amorphous InGaZnO4 (cooled at 3 K/ps), O atom (bonded to 1 In and 2 Ga; to 2 In and 2 Ga without the defect; 1.80 Å from the defect) at interstitial H (charge -1; as a hydroxyl; nearest metals Ga at 2.4 Å, Ga at 2.4 Å, In at 2.6 Å, In at 2.7 Å and In at 2.9 Å); r²SCAN (remark: not checked against measurements; a learned potential made the glass; metals trap two of the electrons, and in HSE06 such forms are almost never as stable as charge +1; without the cell's charged background, about 0.2 eV higher per unit of positive charge; with the core hole its sign may differ); initial-state O 1s binding-energy shift (relative to its element's mean in the defect-free film) -0.28 eV; initial-state O 1s binding-energy shift (relative to the same atom without the defect) -0.50 eV
amorphous In-Zn oxide (In:Zn = 5:1), O atom (bonded to 4 In; 3.28 Å from the defect) at an O vacancy (charge 0; the missing O was bonded to 1 In and 2 Zn; nearest metals In at 1.7 Å, Zn at 1.7 Å, Zn at 2.6 Å, In at 3.5 Å and In at 3.6 Å); r²SCAN (remark: not checked against measurements; a learned potential made the glass; with the core hole its sign may differ); initial-state O 1s binding-energy shift (relative to its element's mean in the defect-free film) 0.19 eV; initial-state O 1s binding-energy shift (relative to the same atom without the defect) -0.18 eV
amorphous indium-gallium oxide (1:1 In:Ga), O atom (bonded to 2 In and 1 Ga; 3.63 Å from the defect) at an O vacancy holding one H (charge +1; as H on metal; the missing O was bonded to 2 In and 1 Ga; nearest metals Ga at 1.7 Å, In at 2.1 Å, In at 2.8 Å, Ga at 3.1 Å and Ga at 3.2 Å); r²SCAN (remark: not checked against measurements; a learned potential made the glass; without the cell's charged background, about 0.2 eV higher per unit of positive charge; with the core hole its sign may differ); initial-state O 1s binding-energy shift (relative to its element's mean in the defect-free film) 0.41 eV; initial-state O 1s binding-energy shift (relative to the same atom without the defect) 0.15 eV
amorphous 2:1:2 indium-gallium-zinc oxide, O atom (bonded to 2 In and 2 Zn; 2.78 Å from the defect) at an O vacancy (charge 0; the missing O was bonded to 1 In and 3 Zn; nearest metals Zn at 1.5 Å, Zn at 1.6 Å, In at 2.0 Å, Zn at 3.1 Å and Ga at 3.6 Å); r²SCAN (remark: not checked against measurements; a learned potential made the glass; with the core hole its sign may differ); initial-state O 1s binding-energy shift (relative to its element's mean in the defect-free film) 0.17 eV; initial-state O 1s binding-energy shift (relative to the same atom without the defect) -0.02 eV
amorphous 5:1:3 indium-gallium-zinc oxide, O atom (bonded to 4 In; to 3 In and 1 Zn without the defect; 3.92 Å from the defect) at an O vacancy holding two H (charge +2; as one H on metal and a hydroxyl; the missing O was bonded to 3 In and 1 Zn; nearest metals In at 2.1 Å, In at 2.1 Å, In at 2.6 Å, Zn at 2.7 Å and In at 3.6 Å); r²SCAN (remark: not checked against measurements; a learned potential made the glass; includes a lasting rearrangement of the glass; without the cell's charged background, about 0.2 eV higher per unit of positive charge; with the core hole its sign may differ); initial-state O 1s binding-energy shift (relative to its element's mean in the defect-free film) 0.12 eV; initial-state O 1s binding-energy shift (relative to the same atom without the defect) 0.42 eV
amorphous indium-gallium oxide (3:1 In:Ga), O atom (bonded to 2 In and 1 Ga; 3.10 Å from the defect) at interstitial H (charge +1; as a hydroxyl; nearest metals Ga at 2.5 Å, In at 2.7 Å, Ga at 2.9 Å, Ga at 3.2 Å and In at 3.2 Å); r²SCAN (remark: not checked against measurements; a learned potential made the glass; without the cell's charged background, about 0.2 eV higher per unit of positive charge; with the core hole its sign may differ); initial-state O 1s binding-energy shift (relative to its element's mean in the defect-free film) -0.03 eV; initial-state O 1s binding-energy shift (relative to the same atom without the defect) 0.04 eV
amorphous 4:2:3 indium-gallium-zinc oxide, O atom (bonded to 1 In, 1 Ga and 1 Zn; 2.22 Å from the defect) at interstitial H (charge +1; as a hydroxyl; nearest metals In at 2.6 Å, In at 2.7 Å, Zn at 2.9 Å, In at 3.2 Å and In at 3.3 Å); r²SCAN (remark: not checked against measurements; a learned potential made the glass; without the cell's charged background, about 0.2 eV higher per unit of positive charge; with the core hole its sign may differ); initial-state O 1s binding-energy shift (relative to its element's mean in the defect-free film) 0.02 eV; initial-state O 1s binding-energy shift (relative to the same atom without the defect) 0.27 eV
amorphous gallium-zinc oxide (5:1 Ga:Zn), O atom (bonded to 2 Ga and 1 Zn; 3.15 Å from the defect) at an O vacancy (charge +2; the missing O was bonded to 3 Ga; nearest metals Ga at 2.3 Å, Ga at 2.3 Å, Ga at 2.6 Å, Ga at 2.8 Å and Ga at 3.5 Å); r²SCAN (remark: not checked against measurements; a learned potential made the glass; without the cell's charged background, about 0.2 eV higher per unit of positive charge; with the core hole its sign may differ); initial-state O 1s binding-energy shift (relative to its element's mean in the defect-free film) -0.49 eV; initial-state O 1s binding-energy shift (relative to the same atom without the defect) -0.29 eV
amorphous form of In2O3, O atom (bonded to 3 In; 3.21 Å from the defect) at an O vacancy (charge +2; the missing O was bonded to 4 In; nearest metals In at 2.3 Å, In at 2.5 Å, In at 2.5 Å, In at 2.6 Å and In at 3.1 Å); r²SCAN (remark: not checked against measurements; a learned potential made the glass; without the cell's charged background, about 0.2 eV higher per unit of positive charge; with the core hole its sign may differ); initial-state O 1s binding-energy shift (relative to its element's mean in the defect-free film) 0.11 eV; initial-state O 1s binding-energy shift (relative to the same atom without the defect) 0.33 eV
amorphous In-Ga-Zn oxide (In:Ga:Zn = 2:1:1), O atom (bonded to 2 In and 1 Ga; 3.69 Å from the defect) at an O vacancy holding one H (charge +1; as H on metal; the missing O was bonded to 1 Ga and 2 Zn; nearest metals Ga at 1.9 Å, Zn at 2.0 Å, Zn at 2.8 Å, Zn at 3.0 Å and Zn at 3.3 Å); r²SCAN (remark: not checked against measurements; a learned potential made the glass; without the cell's charged background, about 0.2 eV higher per unit of positive charge; with the core hole its sign may differ); initial-state O 1s binding-energy shift (relative to its element's mean in the defect-free film) -0.05 eV; initial-state O 1s binding-energy shift (relative to the same atom without the defect) -0.02 eV
amorphous 5:1:6 indium-gallium-zinc oxide, O atom (bonded to 2 In, 1 Ga and 1 Zn; to 1 In, 1 Ga and 1 Zn without the defect; 2.73 Å from the defect) at an O vacancy holding one H (charge -1; as H on metal; the missing O was bonded to 1 In, 1 Ga and 2 Zn; nearest metals Zn at 2.0 Å, In at 2.1 Å, Zn at 2.3 Å, Ga at 2.4 Å and Zn at 2.9 Å); r²SCAN (remark: not checked against measurements; a learned potential made the glass; it may ionize in a larger cell; metals trap two of the electrons, and in HSE06 such forms are almost never as stable as charge +1; without the cell's charged background, about 0.2 eV higher per unit of positive charge; with the core hole its sign may differ); initial-state O 1s binding-energy shift (relative to its element's mean in the defect-free film) -0.10 eV; initial-state O 1s binding-energy shift (relative to the same atom without the defect) 0.10 eV
amorphous Ga-Zn oxide (Ga:Zn = 1:1), O atom (bonded to 2 Ga and 2 Zn; 3.01 Å from the defect) at an O vacancy holding one H (charge +1; as H on metal; the missing O was bonded to 2 Ga and 2 Zn; nearest metals Zn at 1.8 Å, Zn at 2.0 Å, Ga at 2.5 Å, Zn at 3.0 Å and Ga at 3.0 Å); r²SCAN (remark: not checked against measurements; a learned potential made the glass; without the cell's charged background, about 0.2 eV higher per unit of positive charge; with the core hole its sign may differ); initial-state O 1s binding-energy shift (relative to its element's mean in the defect-free film) 0.61 eV; initial-state O 1s binding-energy shift (relative to the same atom without the defect) 0.03 eV
amorphous indium-zinc oxide (2:1 In:Zn), O atom (bonded to 2 In and 2 Zn; to 1 In and 2 Zn without the defect; 3.30 Å from the defect) at an O vacancy holding two H (charge +2; as one H on metal and a hydroxyl; the missing O was bonded to 2 In and 2 Zn; nearest metals In at 2.0 Å, Zn at 2.1 Å, In at 2.7 Å, Zn at 3.3 Å and Zn at 3.4 Å); r²SCAN (remark: not checked against measurements; a learned potential made the glass; without the cell's charged background, about 0.2 eV higher per unit of positive charge; with the core hole its sign may differ); initial-state O 1s binding-energy shift (relative to its element's mean in the defect-free film) -0.07 eV; initial-state O 1s binding-energy shift (relative to the same atom without the defect) 0.14 eV
amorphous 2:1:3 indium-gallium-zinc oxide, O atom (neighbours Ga at 1.92 Å (which has 5 O), Zn at 1.98 Å (5 O), Zn at 1.98 Å (4 O), Ga at 2.14 Å (4 O); 2.7 Å from the defect) at an O vacancy (charge 0; the missing O was bonded to 1 In, 1 Ga and 2 Zn; nearest metals Ga at 1.7 Å, In at 1.9 Å, Zn at 2.0 Å, Zn at 2.6 Å and Ga at 2.8 Å); r²SCAN (remark: not checked against measurements; a learned potential made the glass; it may ionize in a larger cell; with the core hole its sign may differ); initial-state O 1s binding-energy shift (relative to its element's mean in the defect-free film) 0.01 eV; initial-state O 1s binding-energy shift (relative to the same atom without the defect) 0.56 eV
(110) GaAs capped with HfO2, model's only O atom bonded to one Ga and one Hf in the amorphous HfO2 in a stack; PBEsol on HSE06 geometries (remark: atoms' shifts narrowly missed their lab check; one small model of the interface); initial-state O 1s binding-energy shift (relative to the mean line inside the amorphous HfO2) -1.00 eV
amorphous 1:3:6 indium-gallium-zinc oxide, O atom (bonded to 1 In, 1 Ga and 1 Zn; 3.26 Å from the defect) at interstitial H (charge -1; as a hydroxyl; nearest metals Ga at 2.4 Å, Zn at 2.6 Å, In at 2.7 Å, In at 2.7 Å and Zn at 3.0 Å); r²SCAN (remark: not checked against measurements; a learned potential made the glass; metals trap two of the electrons, and in HSE06 such forms are almost never as stable as charge +1; without the cell's charged background, about 0.2 eV higher per unit of positive charge; with the core hole its sign may differ); initial-state O 1s binding-energy shift (relative to its element's mean in the defect-free film) -0.62 eV; initial-state O 1s binding-energy shift (relative to the same atom without the defect) -0.37 eV
amorphous 1:1:4 indium-gallium-zinc oxide, O atom (bonded to 1 In and 3 Zn; 3.55 Å from the defect) at interstitial H (charge +1; as a hydroxyl; nearest metals Zn at 2.4 Å, Zn at 2.4 Å, Zn at 2.5 Å, Zn at 2.7 Å and Zn at 2.8 Å); r²SCAN (remark: not checked against measurements; a learned potential made the glass; without the cell's charged background, about 0.2 eV higher per unit of positive charge; with the core hole its sign may differ); initial-state O 1s binding-energy shift (relative to its element's mean in the defect-free film) 0.42 eV; initial-state O 1s binding-energy shift (relative to the same atom without the defect) 0.15 eV
amorphous 1:1:2 indium-gallium-zinc oxide, O atom (bonded to 2 In and 1 Ga; 3.30 Å from the defect) at an O vacancy holding one H (charge +1; as H on metal; the missing O was bonded to 1 In and 3 Zn; nearest metals Zn at 1.8 Å, In at 2.1 Å, Zn at 2.3 Å, Zn at 2.5 Å and Zn at 3.6 Å); r²SCAN (remark: not checked against measurements; a learned potential made the glass; without the cell's charged background, about 0.2 eV higher per unit of positive charge; with the core hole its sign may differ); initial-state O 1s binding-energy shift (relative to its element's mean in the defect-free film) 0.02 eV; initial-state O 1s binding-energy shift (relative to the same atom without the defect) 0.10 eV
amorphous 3:1:2 indium-gallium-zinc oxide, O atom (bonded to 2 Ga and 1 Zn; 3.29 Å from the defect) at an O vacancy (charge 0; the missing O was bonded to 2 In and 1 Ga; nearest metals In at 1.7 Å, In at 2.3 Å, Ga at 2.4 Å, Ga at 3.1 Å and Zn at 3.5 Å); r²SCAN (remark: not checked against measurements; a learned potential made the glass; it may ionize in a larger cell; with the core hole its sign may differ); initial-state O 1s binding-energy shift (relative to its element's mean in the defect-free film) 0.32 eV; initial-state O 1s binding-energy shift (relative to the same atom without the defect) 0.22 eV
amorphous 4:1:1 indium-gallium-zinc oxide, O atom (bonded to 2 In, 1 Ga and 1 Zn; 3.91 Å from the defect) at an O vacancy holding two H (charge +2; as one H on metal and a hydroxyl; the missing O was bonded to 3 In and 1 Zn; nearest metals Zn at 1.9 Å, In at 2.1 Å, In at 2.2 Å, In at 2.4 Å and In at 3.6 Å); r²SCAN (remark: not checked against measurements; a learned potential made the glass; without the cell's charged background, about 0.2 eV higher per unit of positive charge; with the core hole its sign may differ); initial-state O 1s binding-energy shift (relative to its element's mean in the defect-free film) 0.75 eV; initial-state O 1s binding-energy shift (relative to the same atom without the defect) 0.48 eV
amorphous 3:2:1 indium-gallium-zinc oxide, O atom (bonded to 2 In and 1 Zn; 3.36 Å from the defect) at an O vacancy holding one H (charge -1; as H on metal; the missing O was bonded to 2 In and 2 Ga; nearest metals Ga at 2.0 Å, In at 2.1 Å, In at 2.2 Å, Ga at 2.2 Å and In at 3.5 Å); r²SCAN (remark: not checked against measurements; a learned potential made the glass; metals trap two of the electrons, and in HSE06 such forms are almost never as stable as charge +1; without the cell's charged background, about 0.2 eV higher per unit of positive charge; with the core hole its sign may differ); initial-state O 1s binding-energy shift (relative to its element's mean in the defect-free film) -0.35 eV; initial-state O 1s binding-energy shift (relative to the same atom without the defect) -0.40 eV
amorphous In-Ga-Zn oxide (In:Ga:Zn = 1:2:1), O atom (bonded to 2 In and 1 Ga; 3.23 Å from the defect) at interstitial H (charge -1; as H on metal; nearest metals In at 1.8 Å, In at 2.6 Å, In at 3.2 Å, In at 3.4 Å and Ga at 3.4 Å); r²SCAN (remark: not checked against measurements; a learned potential made the glass; usually not the lowest form at this charge; without the cell's charged background, about 0.2 eV higher per unit of positive charge; with the core hole its sign may differ); initial-state O 1s binding-energy shift (relative to its element's mean in the defect-free film) 0.17 eV; initial-state O 1s binding-energy shift (relative to the same atom without the defect) -0.31 eV
amorphous Ga2O3, O atom (bonded to 4 Ga; to 3 Ga without the defect; 3.40 Å from the defect) at an O vacancy (charge +2; the missing O was bonded to 3 Ga; nearest metals Ga at 2.1 Å, Ga at 2.4 Å, Ga at 3.0 Å, Ga at 3.2 Å and Ga at 3.5 Å); r²SCAN (remark: not checked against measurements; a learned potential made the glass; the structure isn't a minimum in HSE06; includes a lasting rearrangement of the glass; without the cell's charged background, about 0.2 eV higher per unit of positive charge; with the core hole its sign may differ); initial-state O 1s binding-energy shift (relative to its element's mean in the defect-free film) -0.33 eV; initial-state O 1s binding-energy shift (relative to the same atom without the defect) -0.11 eV
amorphous indium-zinc oxide (1:3 In:Zn), O atom (bonded to 1 In and 3 Zn; 3.09 Å from the defect) at interstitial H (charge -1; as H on metal; nearest metals Zn at 1.6 Å, Zn at 1.9 Å, In at 2.9 Å, Zn at 3.0 Å and Zn at 3.0 Å); r²SCAN (remark: not checked against measurements; a learned potential made the glass; usually not the lowest form at this charge; without the cell's charged background, about 0.2 eV higher per unit of positive charge; with the core hole its sign may differ); initial-state O 1s binding-energy shift (relative to its element's mean in the defect-free film) 0.01 eV; initial-state O 1s binding-energy shift (relative to the same atom without the defect) -0.01 eV